CuAu-type In0.5Ga0.5As, Si-H pair (Si_{In}–H_{i}), an ordered alloy by r2SCAN meta-GGA → (0/2+) level relative to the valence band maximum 0.11 eV
Ag2BiSbSe4 [Imma], Pb incorporated on the Bi sublattice (PbBi) by HSE06 hybrid DFT → (1-/0) level relative to the valence band maximum 0.00 eV, (1-/0) level's depth below the conduction band minimum 0.66 eV
tetragonal palladium(II) sulfide, neodymium atom occupying a palladium lattice site, site 4j at 0.47 0.26 0 by HSE06 hybrid DFT (remark: 4f levels left out) → (0/1+) level relative to the valence band maximum 0.83 eV, (0/1+) level's depth below the conduction band minimum 0.02 eV
barium indium niobate (Ba2InNbO6) [Fm-3m], vacant Nb site (VNb) by DD-RSH-CAM (remark: further charges may be stable) → (2+/3+) level relative to the valence band maximum 1.87 eV, (2+/3+) level's depth below the conduction band minimum 4.41 eV, (1-/2+) level relative to the valence band maximum 2.46 eV, (1-/2+) level's depth below the conduction band minimum 3.82 eV, (5-/1-) level relative to the valence band maximum 2.86 eV, (5-/1-) level's depth below the conduction band minimum 3.42 eV